{"compound": "LuSc3O6", "space_group": "R-3", "method": "PBEsol", "CBM effective mass [m0]": 1.33}
{"compound": "Ga₂AlPAs₂", "space_group": "I-4m2, No. 119", "method": "PBEsol", "CBM effective mass [m0]": 0.08}
{"compound": "KPbSb", "space_group": "P6₃mc, No. 186", "method": "PBEsol", "remark": "doubtful: the gap is so narrow that the bands may be inverted", "CBM effective mass [m0]": 0.23}
{"compound": "Na3H2At", "space_group": "I4/mmm", "method": "r²SCAN+rVV10", "CBM effective mass [m0]": 0.45}
{"compound": "CsBrF₂", "space_group": "R-3m, No. 166", "method": "LDA", "CBM effective mass [m0]": 1.27}
{"compound": "Cs2POF5", "space_group": "I4mm", "method": "PBEsol", "CBM effective mass [m0]": 0.54}
{"compound": "Pb2BO3Br", "space_group": "P321", "method": "mBEEF", "CBM effective mass [m0]": 0.88}
{"compound": "MgZnSeTe", "space_group": "Cc, No. 9", "method": "PBEsol", "CBM effective mass [m0]": 0.13}
{"compound": "SrCaS2O8", "space_group": "R-3", "method": "PBEsol", "CBM effective mass [m0]": 0.49}
{"compound": "copper sesquioxide (Cu₂O₃)", "space_group": "Fdd2, No. 43", "method": "r²SCAN+D4", "CBM effective mass [m0]": 1.14}
{"compound": "Rb₂SeCl₄I₂", "space_group": "I4/mmm, No. 139", "method": "r²SCAN+D4", "CBM effective mass [m0]": 0.37}
{"compound": "SrNiTeO₆", "space_group": "P312, No. 149", "method": "MGGAC", "CBM effective mass [m0]": 2.44}